Simulation summary

Compound  Symmetry  Functional  Result
Zn$_3$Al$_4$Zr$_3$N$_{10}$  R3m, #160  r²SCAN  calculated band-gap energy 1.68 eV
Li$_3$Pd$_4$Pb  P4/mmm, #123  r²SCAN  ρ 9.22 g/cm^3; energy above the convex hull of competing phases -7 meV atom⁻¹; energy of cohesion 3.43 eV per atom; density of states at the Fermi energy 0.28 per eV per atom
AgNO3·H2O  C2  r2SCAN+D4  ρ 3.47 g/cm^3
Rb$_2$Cu$_2$SiSe$_4$  C222, #21  r2SCAN+rVV10  E$_f$ -0.76 eV per atom
CaLaN$_2$H  P6$_3$mc, #186  PBEsol  atomic volume 14.0 Å^3/atom
NaAlS$_2$  I4/mcm, #140  r2SCAN, of the electrons alone, at long wavelengths  optical index n 2.062; birefringence magnitude 0.141
CsLiHf2S5  Cm  r2SCAN+rVV10  E$_f$ -1.76 eV per atom
ZnCN2  I-42d  r2SCAN+rVV10  E$_f$ -0.17 eV per atom
spinel ZnGa$_2$O$_4$  -  a calculation of effective masses (r2SCAN on HSE06's structure, without spin-orbit coupling)  effective hole mass m$_h$* along the direction of smallest mass 2.07 m₀; highest hole effective mass in any crystal direction 2.07 m₀; separation ΔE between the top valence band and the next lower band at the hole band edge 0.37 eV; smallest splitting between the lowest and next conduction bands near the conduction band minimum 3.54 eV; smallest energy separation to the next band among states near the valence band maximum 0.00 eV
KLiSe  P6$_3$/mmc, #194  r2SCAN, of the electrons alone  birefringence magnitude 0.022; optical index n 1.903
Li$_2$Ba$_2$CeO$_5$  C2/m, #12  r²SCAN  ρ 5.61 g/cm^3; energy above the convex hull of competing phases 1 meV atom⁻¹; energy of cohesion 5.41 eV per atom
La$_4$Zn$_3$As$_8$  P$\bar{4}$2m, #111  r2SCAN+rVV10  E$_f$ -1.07 eV per atom